Calculated properties

At the r2SCAN meta-GGA level, an O atom (bonded to 1 In, 2 Ga and 1 Zn; to 1 In, 1 Ga and 1 Zn without the defect; 3.31 Å from the defect) at interstitial H (charge +1; as a hydroxyl; nearest metals Ga at 2.5 Å, In at 2.7 Å, Zn at 3.0 Å, In at 3.2 Å and Ga at 3.6 Å) in amorphous InGaZnO4 (cooled at 270 K/ps) (remark: not checked against measurements; a learned potential made the glass; without the cell's charged background, about 0.2 eV higher per unit of positive charge; with the core hole its sign may differ) shows an initial-state O 1s binding energy relative to the average for oxygen in the defect-free film of 0.38 eV and an initial-state ΔBE(O 1s) vs. the same atom without the defect of 0.71 eV.